[rev-vdW-DF2] MoCl4 adsorbed on Mo(110) with a precoverage of 7.1 NH nm⁻², supercell area of 1.12 nm² (remark: this method missed its lab check on clean surfaces; the layer rearranges into a higher form than its reference, and a lower one may exist; it may split as it lands; an adsorbed state may be short-lived; the layer has a lower arrangement that the search missed; the search may have missed a lower arrangement of the layer): change in adsorption energy from the clean surface (positive if weaker) = 0.84 eV
[RPBE//rev-vdW-DF2] Rh(CH2CHCH2)3 adsorbed on Rh(111) precovered with 3.8 NH per nm², 1.57 nm² cell (remark: the same calculation in rev-vdW-DF2 missed its lab check on clean surfaces; it may split as it lands; it binds differently on the clean surface): change in adsorption energy from the clean surface (positive if weaker) = 0.41 eV
[optB88-vdW//rev-vdW-DF2] atomic H adsorbed on Ni/Si-terminated NiSi(111) precovered with 2.6 H per nm², supercell area of 1.54 nm² (remark: the same calculation in rev-vdW-DF2 missed its lab check on clean surfaces; the layer rearranges into a higher form than its reference, and a lower one may exist; the clean surface's cell may differ in width): change in adsorption energy from the clean surface (positive if weaker) = 0.39 eV
[rev-vdW-DF2] atomic H adsorbed on Ru(0001) precovered with 1.3 PhEt per nm², 1.59 nm² cell, PhEt: ethylbenzene (remark: this method missed its lab check on clean surfaces; the clean surface's cell may differ in width): change in adsorption energy from the clean surface (positive if weaker) = 0.03 eV
[optB88-vdW//rev-vdW-DF2] adsorbed SiH4 on tetragonal MoSi2(112) (Si termination, 12.1 O/nm² preadsorbed), supercell area of 1.24 nm² (remark: the same calculation in rev-vdW-DF2 missed its lab check on clean surfaces; the surface itself rearranges; the layer has a lower arrangement that the search missed; may include a further rebuilding of the surface; it binds differently on the clean surface): change in adsorption energy from the clean surface (positive if weaker) = -0.22 eV
[RPBE//rev-vdW-DF2] N2H4 on (111)-oriented iridium with a preadsorbed MeCp density of 1.9 × 10¹⁴ cm⁻², supercell area of 1.61 nm² (remark: the same calculation in rev-vdW-DF2 missed its lab check on clean surfaces; the clean surface's cell may differ in width): change in adsorption energy from the clean surface (positive if weaker) = 0.43 eV
[r2SCAN+rVV10//rev-vdW-DF2] Ni(cyclo[CCHCHCHCH]) adsorbed on Al/Ni-terminated NiAl(110) precovered with 1.8 Ni(Cp) per nm², supercell area of 1.64 nm² (remark: the same calculation in rev-vdW-DF2 missed its lab check on clean surfaces; the clean surface's cell may differ in width): change in adsorption energy from the clean surface (positive if weaker) = -0.12 eV
[r2SCAN+rVV10//rev-vdW-DF2] SiF adsorbed on silicon-terminated C54-TiSi2(111) after deposition of 8.8 at./nm² of silicon, supercell area of 1.36 nm² (remark: the same calculation in rev-vdW-DF2 missed its lab check on clean surfaces; an adsorbed state may be short-lived): change in adsorption energy from the clean surface (positive if weaker) = 0.26 eV